SrBr2(100) deposited on SrGa2Te4(110) | r²SCAN+rVV10 with HSE06 band edges | valence offset (film less substrate): -1.98 eV | conduction offset (film less substrate): 2.68 eV
GaS(0001) deposited on CuInTe2(001) | r²SCAN+rVV10 with HSE06 band edges | valence offset (film less substrate): -0.47 eV | conduction offset (film less substrate): 0.98 eV
C2/m Ca3V2O8(100) on C2/c Ta2O5(100) | r²SCAN+rVV10 with HSE06 band edges | valence offset (film less substrate): 0.20 eV | conduction offset (film less substrate): 0.52 eV
P-4m2 AlInP2(100) [zincblende (110)] on Pnma YScO3(001) | r²SCAN+rVV10 with HSE06 band edges | valence offset (film less substrate): 2.34 eV | conduction offset (film less substrate): -1.77 eV
AlInP2(100) [zincblende (110)] deposited on CuInS2(110) | r²SCAN+rVV10 with dielectric-dependent hybrid r²SCAN band edges (remark: not checked against measurements) | valence offset (film less substrate): -0.08 eV | conduction offset (film less substrate): 1.14 eV
AgInTe2(110) deposited on InSb(110) | r²SCAN+rVV10 with dielectric-dependent hybrid r²SCAN band edges (remark: not checked against measurements) | valence offset (film less substrate): -0.47 eV | conduction offset (film less substrate): 0.38 eV
Ca2V2O7(001) deposited on Ag2ZnSnS4(110) | r²SCAN+rVV10 with HSE06 band edges | valence offset (film less substrate): -3.06 eV | conduction offset (film less substrate): 0.12 eV
R-3m TlBiS2(0001) on R-3c Al2O3(0001) | r²SCAN+rVV10 with HSE06 band edges | valence offset (film less substrate): 3.23 eV